Simulation summary

## amorphous oxide of Ga and Zn in the atomic ratio 1:5, Zn atom (bonded to 4 O; 3.88 Å from the defect) (the lower in coupling of 2 such) at an O vacancy holding one H (charge -1; as H on metal; the missing O was bonded to 4 Zn; nearest metals Zn at 1.8 Å, Zn at 1.8 Å, Zn at 2.2 Å, Zn at 2.7 Å and Zn at 3.3 Å)
LAK on r2SCAN geometries results
remark: such values missed their lab check; a learned potential made the glass; metals trap two of the electrons, and in HSE06 such forms are almost never as stable as charge +1
⁶⁷Zn quadrupolar coupling constant C_Q: -14.2 MHz